Computed values

[LAK on r²SCAN geometries] reduced-density amorphous InGaZnO₄ (ρ = 5.53 g cm⁻³), In atom (neighbours O at 2.07, 2.10, 2.11, 2.16, 2.20 and 2.48 Å; nearest metal Ga at 3.00 Å; 4.68 Å from the defect) at interstitial H (charge 0; as H on metal; nearest metals Zn at 1.8 Å, In at 2.4 Å, Zn at 2.5 Å, In at 2.9 Å and Ga at 3.2 Å) (remark: a learned potential made the glass; this form is never the stable one in HSE06): s contribution to the local spin moment in the PAW sphere = 0.001 electrons, p-orbital spin population in the atom's PAW sphere = 0.004 electrons, local d spin magnetization in the PAW sphere = 0.002 electrons